First-principles data

Compound & System & Functional & Remark & Result \\
\hline
polar orthorhombic (Pca21) HfO$_{2}$ with Be on 3.12% of the cation sites and compensating vacancies on 1.56% of the O sites & -2% biaxially strained (111) film, disorder represented by a single Hf$_{31}$BeO$_{63}$ SQS, concerted polarization flip along the tetragonal pathway & r2SCAN & not checked against measurements; the tetragonal structure is distorted & ferroelectric switching barrier 48.9 meV per formula unit; energy of the polarization-reversed state with respect to the starting state, for a fixed dopant arrangement -2.8 meV per formula unit; spontaneous polarization P$_{s}$ (half the switched charge along c) 51.7 μC cm⁻² \\
wurtzite AlN alloyed with Y at 33.3% of the cation sites & (0001)-oriented film at -3% biaxial strain, single Al$_{32}$Y$_{16}$N$_{48}$ special quasirandom structure, lowest unconstrained polarization-switching path found for 48 formula units & PBEsol & not checked against measurements; the path passes a structure below both polar states & ferroelectric switching barrier 23.4 meV per formula unit \\